## Ba2RuIrGa6 (Fm-3m)
DFT (r2SCAN) results
calculated E_gap with SO coupling: 0.00 eV

## NbPdZn (Cmcm)
DFT (r2SCAN) results
unscreened plasma frequency: 5.42 eV
Fermi-surface rms average of vF: 6.13 ×10⁵ m/s
product of resistivity and mean free path: 11.9 ×10⁻¹⁶ Ω m²
smallest intraband plasma frequency: 4.30 eV
largest principal value of ωp: 5.96 eV
electrical resistivity times electron mean free path (ρ·λ) for transport along the best axis: 10.2 ×10⁻¹⁶ Ω m²

## C13H11NO3S (P-1)
hybrid DFT (HSE06) results
calculated minimum direct energy gap: 2.83 eV
calculated E_gap with SO coupling: 2.77 eV

## C11H16Cl3N3OV (P21)
r2SCAN+rVV10 results
cell volume per atom: 10.5 Å3/atom

## V6Al2C (Immm)
DFT (r2SCAN) results
logarithmic derivative of the magnetic moment with respect to volume: 13.2
bulk modulus under hydrostatic loading: 163 GPa

## ScRhPdBi (F-43m)
DFT (r2SCAN) results
reflectance at 450 nm: 40 %
reflectance at 550 nm: 45 %
reflectance at 633 nm: 42 %
reflectance at 650 nm: 43 %

## Nb3Ru4Cu (I4/mmm)
DFT (r2SCAN) results
shortest Nb–Ru bond length: 2.62 Å
shortest Ru–Cu bond length: 2.70 Å

## La4SiAsSe2 (P2/m)
r2SCAN+rVV10 results
number of electrons in occupied 5d states per La atom: 2.0
number of electrons in occupied 4f states per La atom: 0.2
centre of gravity of the occupied La 4f states with respect to the Fermi energy: -2.08 eV
number of electrons in occupied 3p states per Si atom: 3.0
centre of gravity of the occupied Si 3p states with respect to the Fermi energy: -1.28 eV
number of electrons in occupied 4s states per As atom: 1.5

## ZrCoRu2B (P4/mmm)
DFT (r2SCAN) results
real relative permittivity (n² − k²) at 633 nm: 17
imaginary part of the relative permittivity at 633 nm: 19

## KV2S3 (Cmcm)
DFT (r2SCAN) results
cell volume per atom: 21.4 Å3/atom

## C10H9Mo2N3O8 (P-1)
hybrid DFT (HSE06) results
calculated minimum direct energy gap: 3.62 eV
calculated E_gap with SO coupling: 3.51 eV

## HgBeSe2 (P-4m2)
DFT (r2SCAN) results
E above hull: 78 meV per atom
cohesive energy (E_coh): 2.85 eV/atom
volumetric mass density: 6.73 g/cm³
formation energy with SOC: -0.531 eV/atom